Simulation summary

With LDA, we obtain for the (110) facet of CaYCu2Ga4 (Amm2) (t_film = 3.6 Å) a work function of 2.89 eV.
Calculations on the (100) facet of Ti6MoCu (I4/mmm) (t_film = 10.7 Å) with r2SCAN+SOC yield a density of states within about 0.2 eV of the Fermi level of 1.114 states/eV per atom.
Calculations on a neutral Pt-on-Sc antisite in Sc2Pt3CuSi4 (P-4m2) (40-atom cell, from the pure elements) with r²SCAN yield a formation energy of 2.64 eV.
With r2SCAN0, we obtain for SrV2O5 (P21/m) a computed gap between filled and empty levels of 4.555 eV and a largest spin moment on one atom of 1.023 μB.